Simulation summary

Formula & Space group & Theory & Result & observed \\
\hline
Mg4CdTe5(11-20) slab & P3m1 & r2SCAN & valence band maximum below the vacuum level 5.87 eV & - \\
tetragonal Fe2B & - & r2SCAN & ΔE_f -0.24 eV/atom & formation enthalpy -71.2 kJ/mol (tetragonal) \\